Calculations on the (010) orthorhombic In2O2Y5 surface (Imma) with r²SCAN+rVV10 yield a surface energy of 1.06 J/m^2.
Calculations on orthorhombic Nb3Ta2 (Fmmm) with r²SCAN yield an E_form of 0.00 eV atom⁻¹.
Calculations on the (100) monoclinic Cu2O5Rh surface (C2/c) with r²SCAN yield a ΔE_ads of undissociated H2 at the r²SCAN level of -0.09 eV.
Calculations on orthorhombic Ca3Cu4 (Cmcm) with r²SCAN yield a theoretical energy gap of 0.00 eV.